Calculated properties

r2SCAN with HSE06 band edges gives Ti2Ga3 on diamond(110) (remark: this method failed its lab check) a Schottky barrier to the conduction band of 4.36 eV and a Schottky barrier to the valence band of 0.94 eV.

r2SCAN with HSE06 band edges predicts that a ZrMo2/Ga2AsP(001) stack (remark: this method failed its lab check) has a Schottky barrier to the conduction band of 0.99 eV and a Schottky barrier to the valence band of 0.81 eV.